Computed values

We ran r2SCAN on La5Sn2O12 (C2/m) and found that its states at the Fermi level per eV per atom of its element (La 5d) is 0.038, its states at the Fermi level per eV per atom of its element (La 4f) is 0.051, its states at the Fermi level per eV per atom of its element (Sn 5s) is 0.001, its states at the Fermi level per eV per atom of its element (Sn 5p) is 0.005 and its states at the Fermi level per eV per atom of its element (O 2p) is 0.74. We ran r2SCAN on Ag2Ga3In8 (Cmmm, #65) and found that its states at the Fermi level per eV per atom of its element (Ag 4d) is 0.061, its states at the Fermi level per eV per atom of its element (In 5s) is 0.14, its states at the Fermi level per eV per atom of its element (In 5p) is 0.36, its states at the Fermi level per eV per atom of its element (Ga 4s) is 0.11 and its states at the Fermi level per eV per atom of its element (Ga 4p) is 0.30. When LaMgCu2 (R-3m) is calculated with r2SCAN, the states at the Fermi level per eV per atom of its element (La 5d) is 1.52, the states at the Fermi level per eV per atom of its element (La 4f) is 0.12 and the states at the Fermi level per eV per atom of its element (Cu 3d) is 0.086. We ran r2SCAN on Ta2W3 (P4/mmm, #123) and found that its states at the Fermi level per eV per atom of its element (Ta 5d) is 0.38 and its states at the Fermi level per eV per atom of its element (W 5d) is 0.46. We ran r2SCAN on AuRhScZr (P4mm, #99) and found that its states at the Fermi level per eV per atom of its element (Sc 3d) is 0.61, its states at the Fermi level per eV per atom of its element (Zr 4d) is 1.54, its states at the Fermi level per eV per atom of its element (Rh 4d) is 0.47 and its states at the Fermi level per eV per atom of its element (Au 5d) is 0.12. When Al2AuNi (P4/mmm, #123) is calculated with r2SCAN, the states at the Fermi level per eV per atom of its element (Ni 3d) is 0.25, the states at the Fermi level per eV per atom of its element (Au 5d) is 0.060 and the states at the Fermi level per eV per atom of its element (Al 3p) is 0.19. When Pd12GeBi3 (P4/mmm) is calculated with r2SCAN, the states at the Fermi level per eV per atom of its element (Pd 4d) is 0.52, the states at the Fermi level per eV per atom of its element (Ge 4s) is 0.050, the states at the Fermi level per eV per atom of its element (Ge 4p) is 0.39, the states at the Fermi level per eV per atom of its element (Bi 6s) is 0.056 and the states at the Fermi level per eV per atom of its element (Bi 6p) is 1.02. When Mn3C (trimanganese carbide) (Pnma, #62) is calculated with r2SCAN, the states at the Fermi level per eV per atom of its element (Mn 3d) is 0.58 and the states at the Fermi level per eV per atom of its element (C 2p) is 0.14. When PdZr2Se6 (C2/m) is calculated with r2SCAN+rVV10, the states at the Fermi level per eV per atom of its element (Pd 4d) is 0.31, the states at the Fermi level per eV per atom of its element (Zr 4d) is 0.23 and the states at the Fermi level per eV per atom of its element (Se 4p) is 0.41. When Ag6Cl12Mn (R-3, #148) is calculated with r2SCAN+U+rVV10, the states at the Fermi level per eV per atom of its element (Ag 4d) is 0.40, the states at the Fermi level per eV per atom of its element (Mn 3d) is 0.19 and the states at the Fermi level per eV per atom of its element (Cl 3p) is 0.32. When Ag4AuMg (C2/m, #12) is calculated with r2SCAN, the states at the Fermi level per eV per atom of its element (Ag 4d) is 0.039 and the states at the Fermi level per eV per atom of its element (Au 5d) is 0.064. We ran r2SCAN on Ni5GaAs2 (Immm) and found that its states at the Fermi level per eV per atom of its element (Ni 3d) is 0.78, its states at the Fermi level per eV per atom of its element (Ga 4s) is 0.080, its states at the Fermi level per eV per atom of its element (Ga 4p) is 0.23, its states at the Fermi level per eV per atom of its element (As 4s) is 0.063 and its states at the Fermi level per eV per atom of its element (As 4p) is 0.43. When CrPt6Ti (P4/mmm, #123) is calculated with r2SCAN, the states at the Fermi level per eV per atom of its element (Ti 3d) is 0.26, the states at the Fermi level per eV per atom of its element (Cr 3d) is 1.14 and the states at the Fermi level per eV per atom of its element (Pt 5d) is 0.80. When Hf6In2Pd (P-62m, #189) is calculated with r2SCAN, the states at the Fermi level per eV per atom of its element (Hf 5d) is 0.89, the states at the Fermi level per eV per atom of its element (Pd 4d) is 0.13, the states at the Fermi level per eV per atom of its element (In 5s) is 0.016 and the states at the Fermi level per eV per atom of its element (In 5p) is 0.19. We ran r2SCAN on Zn4Al3 (P-1) and found that its states at the Fermi level per eV per atom of its element (Zn 3d) is 0.012 and its states at the Fermi level per eV per atom of its element (Al 3p) is 0.30. We ran r2SCAN+rVV10 on Ag3GeTe6Y2 (C2/m, #12) and found that its states at the Fermi level per eV per atom of its element (Ag 4d) is 0.13, its states at the Fermi level per eV per atom of its element (Y 4d) is 0.10, its states at the Fermi level per eV per atom of its element (Ge 4s) is 0.20, its states at the Fermi level per eV per atom of its element (Ge 4p) is 0.14, its states at the Fermi level per eV per atom of its element (Te 5s) is 0.011 and its states at the Fermi level per eV per atom of its element (Te 5p) is 0.49.